* Si_DB–H complex (Si back-bonded to Ge, O and Si) close to the interface of the HfO2/SiO2 bilayer with Si0.5Ge0.5(001) fully strained to Si, distance into Si0.5Ge0.5 from interface 1: 0.6 Å (upper (001) face of Si0.5Ge0.5, SiO2 overlayer): HISS (remark: one site in one model; shallow levels aren't counted; a lower structure may be missing) lowest-energy charge state over the entire Si0.5Ge0.5 bandgap 0.00 e